tetragonal Ca2Ge3HfIr4 in #115 | r²SCAN | absolute value of eQV_zz/h at the hafnium nucleus: 133 MHz | highest pure quadrupole resonance frequency of hafnium: 28.4 MHz
monoclinic CrNi2 in #12 | r2SCAN+SOC | magnetocrystalline anisotropy energy per unit volume: 0.27 MJ/m³ | magnetic anisotropy ΔE: 0.057 meV per magnetic atom
rhombohedral Ba2La2MnO12W2 in #166 | r2SCAN+SOC | mL(Mn) with the spin axis along [0.50 1 −0.94]: 0.005 Bohr magnetons | mL(W) with the spin axis along [0.50 1 −0.94]: 0.000 Bohr magnetons
La2MgSnO6 in P21/c, electrons | HSE06+SOC | maximum PF/τ at 600 K: 13 ×10¹⁰ W/(m K² s) | maximum PF/τ at 900 K: 20 ×10¹⁰ W/(m K² s)